Simulation summary

At the r2SCAN level, GaZrLa in P4/nmm, no. 129 shows a field gradient Vzz (La) of 6.75 ×10²¹ V/m², a field gradient's asymmetry (La) of 0.00, a quadrupole coupling size (La) of 33.6 MHz, a highest NQR line (La) of 7.21 MHz, a field gradient Vzz (Zr) of -0.76 ×10²¹ V/m² and a field gradient's asymmetry (Zr) of 0.00.
According to r2SCAN+U, ScFeBa2O5 in Cmc2_1, no. 36 has a bulk over shear modulus of 2.34, a longitudinal sound speed of 5.02 km/s, a transverse sound speed of 2.62 km/s, a mean sound speed of 2.93 km/s, a Debye temperature of 349 K and a minimum lattice thermal conductivity of 0.91 W/(m K).
At the r2SCAN+rVV10 level, Na3Bi2MnSe6 in P-1 shows a magnetisation of 0.16 T.
According to HSE06, ZnMg2F6 in P-3m1, no. 164 has a calculated least direct gap of 8.00 eV and a calculated band gap with spin-orbit coupling of 7.95 eV.